Compound, Functional, Remark, "E_f (vs. Mo(s), CH4(g), NH3(g), H2(g)) [eV]"
Mo(HN(CH3)2)(N(CH3)2)3(NH2) adsorbed on Mo/N-terminated β-Mo2N(001), rev-vdW-DF2, this method missed its lab check, 3.70